r²SCAN predicts that diffusion of interstitial Br in ruthenium (Ru) in No. 194 (Br adjacent to 7 Ru at the highest saddle for diffusion parallel to the (001) plane) has a nearest Br–Ru separation of 2.14 angstrom, a Br offset from the nearest ideal Ru position of 1.52 angstrom and a Br jump distance of 1.46 angstrom.